Simulation summary

Q: What does DFT-r2SCAN give for a neutral missing C atom (next to 3 Hf and 3 Ti) in TiHf2C2N (#156) (24-atom cell)?
A: The density of states within about 0.4 eV of the Fermi energy is 0.256 states/eV per atom.

Q: What does HSE03 give for FeB-type TiB?
A: The density of states within about 0.4 eV of the Fermi energy is 0.396 states/eV per atom.

Q: What does MACE-MPA-0 (machine-learned potential) give for the (10-11) surface of Ta6Zn7 (#166) (4.3 Å film)?
A: The surface energy is 1.99 J m-2.

Task: estimate the DFT-HSE06 result for the (001) surface of NbGe (#198) (7.6 Å film).
Answer: density of states within about 0.2 eV of the Fermi energy 0.445 states/eV per atom

Q: What does DFT-r2SCAN give for Ir replacing Al in A15 V3Al (1 in 8) (remark: doubtful)?
A: The energy of substitution is -1.74 eV.

Task: estimate the DFT-HSE06 result for the (10-10) surface of Nb2V3Al (#194) (12.7 Å film).
Answer: computed bandgap energy 0.00 eV

Q: What does DFT-r2SCAN give for Ti2Ge (P4/nmm)?
A: The computed bandgap energy is 0.00 eV.

Task: estimate the DFT (LDA) result for the (100) surface of InSn3Bi (P21/m) (7.7 Å film).
Answer: work function 4.04 eV

Task: estimate the DFT-PBEsol result for NbCrMo4 (P2/m).
Answer: average volume per atom 15.0 A^3/atom

Task: estimate the WC result for ZrNbVGe6 (P2) (remark: doubtful: it includes the strain energy of another functional's geometry).
Answer: formation enthalpy -0.42 eV/atom

Q: What does WC give for TiFe2Al5 (I4/mmm)?
A: The density of states within about 0.4 eV of the Fermi energy is 0.734 states/eV per atom, the spin polarization P close to the Fermi level is -57.51 % and the largest single-site spin moment (m_max) is 1.975 Bohr magnetons.

Q: What does MACE-MPA-0+D3(BJ) (machine-learned potential) give for ordered InTe0.25S0.75 (#6) (remark: doubtful: it relaxed to a cell whose proportions differ from the given one's by over 8%)?
A: The GH is 17.66 GPa, the E_VRH is 46.00 GPa and the VRH Poisson's ratio is 0.303.

Q: What does DFT-PBEsol give for Mo replacing Ta in KGeTaS5 (#2) (1 in 6) (remark: doubtful)?
A: The total magnetization of the cell is 0.497 Bohr magnetons and the largest single-site spin moment (m_max) is 0.207 Bohr magnetons.

Task: estimate the PET-OMat-S (machine-learned potential) result for Mg3PdCu (#63) (remark: without LO-TO splitting).
Answer: highest Γ-point phonon frequency 273 cm-1

Task: estimate the DFT-r2SCAN result for Mn replacing Mg in SrMg4La (#216) (1 in 16).
Answer: unit-cell edge length a 8.904 angstrom, average nearest-neighbor distance at the 6-coordinate dopant site 3.094 angstrom and ΔV_atom/V_atom -1.166 %

Task: estimate the HISS result for As replacing Se in NbSeI3 (#15) (1 in 8).
Answer: computed widest band gap in the vicinity of the Fermi level 1.332 eV, computed energy of the lowest unoccupied state relative to the highest occupied state 1.332 eV, total magnetization of the cell 1 Bohr magnetons and largest single-site spin moment (m_max) 0.430 Bohr magnetons

Task: estimate the PET-OMat-S (machine-learned potential) result for CrGeO4 (#109).
Answer: lowest zone-center optical phonon frequency (negative if imaginary) 142.7 cm-1

Q: What does DFT-r2SCAN give for Au replacing Cd (site 2 of 2) in MgCd2Zn3Se6 (#8) (1 in 6)?
A: The unit-cell edge length a is 15.43 angstrom, the b-axis length is 4.084 angstrom, the c lattice constant is 9.892 angstrom, the average nearest-neighbor distance at the 4-coordinate dopant site is 2.592 angstrom and the ΔV_atom/V_atom is -0.731 %.

Task: estimate the DFT-HSE06 result for the (101) surface of Ta4CoP (#124) (5.7 Å film).
Answer: computed bandgap energy 0.00 eV

Task: estimate the DFT-HSE06 result for a neutral Si-on-Sn antisite (site 1 of 3) in Sn3Si5 (Pmm2) (32-atom cell).
Answer: computed widest band gap in the vicinity of the Fermi level 0.416 eV and computed energy of the lowest unoccupied state relative to the highest occupied state 0.416 eV

Q: What does DFT-r2SCAN give for a neutral Zn-on-Ga antisite (site 1 of 5) in Ca2ZnGa7 (P-4m2) (30-atom cell)?
A: The mean outward relaxation of the nearest neighbours around the defect is -0.023 angstrom and the displacement d_max of the most displaced host atom is 0.040 angstrom.

Q: What does PBEsol+SOC give for La substituting for Mo in wolframite-type NiMoO4 (P2/c) (1 in 4) (remark: not the ground state)?
A: The total magnetization of the cell is 4.995 Bohr magnetons, the largest single-site spin moment (m_max) is 1.471 Bohr magnetons and the max. abs. orbital moment on a single atom is 0.157 Bohr magnetons.

Q: What does DFT-HSE06 give for a neutral missing Te atom (site 1 of 4) in CdZn5Te6 (#146) (24-atom cell, from the pure elements)?
A: The defect formation energy is 2.94 eV.

Task: estimate the DFT-HSE06 result for the (11-20) surface of Mn2ZnC (#166) (8.4 Å film) (remark: doubtful: it includes the strain energy of another functional's geometry).
Answer: surface energy 1.92 J m-2